Simulation summary

- LiCu3TiTe4 in P-43m: HSEsol+SOC calculated E<sub>g</sub>^dir 2.088 eV, G<sub>VRH</sub> 15.73 GPa, VRH Young's modulus 41.88 GPa, elastic stiffness coefficient c<sub>11</sub> 64.14 GPa, elastic stiffness coefficient c<sub>12</sub> 29.97 GPa, elastic stiffness coefficient c<sub>44</sub> 14.88 GPa
- Ca2Mg3CdSb4 in Cm: PBEsol (remark: doubtful) ε<sub>∞</sub> (isotropic average) 12.11, long-wavelength index of refraction (isotropic average) 3.480
- NiAs-type CuSn, -1% biaxial strain parallel to (0001): MS-B86bl N(E) within ~0.2 eV of E<sub>F</sub> 0.321 states/eV per atom, Fermi-surface average of v<sub>F</sub> 11.68 10⁵ m/s, E(ε) − E(0) 3.278 meV atom⁻¹, average in-plane stress (tensile positive) -1.722 GPa
- CuAuCdSiTe4 in I-4: PBEsol lowest zone-center optical phonon frequency (negative if imaginary) 27.15 cm^-1
- ZnHg<sub>2</sub>Se<sub>3</sub> in P3m1, trigonal, at 8 GPa: HSE06 calculated E<sub>g</sub>^dir 0.593 eV
- MgK<sub>2</sub>GeSe<sub>2</sub>S<sub>2</sub> in C2, monoclinic: r²SCAN+rVV10 mixing energy relative to K<sub>2</sub>MgGeSe<sub>4</sub> and K<sub>2</sub>MgGeS<sub>4</sub> in the I-42m structure 5.810 meV atom⁻¹
- MoWTa<sub>2</sub>Se<sub>8</sub> in P3m1, trigonal: r²SCAN+rVV10 ΔE<sub>f</sub> -0.79 eV/atom
- Al<sub>6</sub>GaSb<sub>7</sub> in R3m, rhombohedral: PET-OMat-S (machine-learned potential) volume per atom 30.2 Å³ per atom